Calculated properties

SrPt2P3 in P21/c, no. 14 by r2SCAN meta-GGA => ΔE_f -0.99 eV per atom
Tl2LaMnBr8 in P-1 by r2SCAN+U+rVV10 => ΔE_f -1.32 eV per atom
Ba5AuBi2O in P4/mmm, no. 123 by r2SCAN+rVV10 => ΔE_f -1.43 eV per atom
ZnGa2AlAs4 in I-42m, no. 121 by r2SCAN meta-GGA => ΔE_f -0.38 eV per atom
VPd6Hg in P4/mmm, no. 123 by r2SCAN meta-GGA => ΔE_f -0.25 eV per atom
Cu5AlP in P4/mmm, no. 123 by r2SCAN meta-GGA => ΔE_f -0.12 eV per atom
C18H12Cl2MnN6 in P-1, no. 2 by r2SCAN+rVV10 => ΔE_f -0.09 eV per atom
MnFe2Rh3 in P4/mmm, no. 123 by r2SCAN meta-GGA => ΔE_f -0.33 eV per atom
HoYO2Te in P21/m, no. 11 by r2SCAN meta-GGA => ΔE_f -3.29 eV per atom
K2CuH2F8 in P21/c, no. 14 by r2SCAN meta-GGA => ΔE_f -2.05 eV per atom
Ag2CuGeTe4 in I-4, no. 82 by r2SCAN+rVV10 => ΔE_f -0.07 eV per atom
RbLiNp2S4 in Cmcm, no. 63 by r2SCAN meta-GGA => ΔE_f -1.95 eV per atom